Simulation summary

formula, symmetry, case, functional, remark, result
diamond cubic Si, -, "interstitial yttrium atom (Y_i), charge +2, spin 1/2, about C3v symmetry, nucleus: Si with 4 Si at 2.35 to 2.36 Å, 6.11 Å from the atom with the most spin, mean of 6 alike", HSE, -, N↑ − N↓ in the atom's Voronoi cell 0.007 electrons; PAW-sphere s spin population of the atom 0.001 electrons; site-projected net spin of p character (PAW sphere) 0.001 electrons
4H-SiC, "P6_3mc, #186", "carbon interstitial (C_i), 4H polytype, charge 0, spin 1, about Cs symmetry, nucleus: C with 1 C at 1.36 Å and 2 Si at 1.78 Å, part of the defect, 1.36 Å from the atom with the most spin", r2SCAN on HSE06 geometries, -, N↑ − N↓ in the atom's Voronoi cell 0.645 electrons
quartz (SiO2), "P3_221, #154", "hafnium–vacancy complex (HfSi–VO), charge +1, spin 1/2, about C1 symmetry, nucleus: Si with 3 O at 1.58 to 1.59 Å, with the most spin", DD-PBE0 on HSE06 geometries, this charge is never the stable one, N↑ − N↓ in the atom's Voronoi cell 0.448 electrons